Simulation summary

Task: estimate the GGA-PBEsol result for CoRuNb (Imma) ((100) plane strained biaxially by +2%).
Answer: distance from cobalt to the furthest atom in its first coordination sphere 2.468 Å and (100) out-of-plane strain -1.733 %

Task: estimate the MACE-MPA-0 (machine-learned potential) result for VTi7 (P-6m2) ((0001) plane strained biaxially by +2%).
Answer: cell volume per atom 17.2 Å³/atom

Task: estimate the DFT-LDA result for Sc7YN8 (P4/mmm).
Answer: cell volume per atom 11.3 Å³/atom

Task: estimate the DFT-LDA result for HfNiSi (F-43m) (+1.5% biaxial strain in the (001) plane).
Answer: computed smallest direct gap 1.003 eV

Task: estimate the GGA-PBEsol result for ordered Ga0.75Al0.25As (Pmm2) (cell parameters taken from Ga3AlP4) (remark: doubtful).
Answer: me* 0.34 m_e

Task: estimate the GGA-PBEsol result for Ni4N (P-43m) ((001) plane strained biaxially by +1%).
Answer: electronic DOS in a window of about ±0.2 eV centered on the Fermi energy 0.891 states/eV per atom, strain-induced change in total energy 0.094 meV per atom and mean in-plane stress (negative in compression) 0.199 GPa

Q: What does MACE-MPA-0 (machine-learned potential) give for W3NbSi8 (Cmmm)?
A: The G_VRH is 185.7 GPa and the Young's modulus (Voigt–Reuss–Hill average) is 457.6 GPa.

Task: estimate the r2SCAN+D3(BJ) result for WTaS2Te2 (Cm).
Answer: shortest W nearest-neighbour distance 2.426 Å and distance from tungsten to the furthest atom in its first coordination sphere 2.733 Å

Task: estimate the r2SCAN+rVV10 result for ZrMo4N5 (Immm).
Answer: electronic DOS in a window of about ±0.2 eV centered on the Fermi energy 0.478 states/eV per atom

Task: estimate the GGA-PBE result for a sheet of VPd5Br2.
Answer: electronic DOS in a window of about ±0.2 eV centered on the Fermi energy 0.755 states/eV per atom, spin polarisation near the Fermi level 68.21 % and max. atomic spin moment ms 1.224 μB

Q: What does GW (G0W0 from PBE) give for WSeTe (P-6m2)?
A: The computed bandgap is 1.00 eV.

Q: What does PET-OMat-S (machine-learned potential) give for MnZrSr2O6 (P4/mmm) (remark: not the ground state)?
A: The cell volume per atom is 13.3 Å³/atom.

Q: What does r²SCAN give for GeScSbTe4 (R3m) (remark: doubtful)?
A: The electronic DOS in a window of about ±0.2 eV centered on the Fermi energy is 0.045 states/eV per atom.

Q: What does DFT-LDA give for Ga2FeMnF10 (C2/m) ((001) plane strained biaxially by +3%)?
A: The magnetic moment per atom is 0.64 μ_B/atom.

Task: estimate the PET-OMAD-S+D3(BJ) (machine-learned potential) result for InLiBr2I2 (P2/m) ((100) plane strained biaxially by +2%).
Answer: cell volume per atom 29.1 Å³/atom

Q: What does GGA-PBE give for MnRb2Se2 (Ibam) ([010]–[100] shear strain: +3.6%)?
A: The magnetic moment per atom is 1.00 μ_B/atom.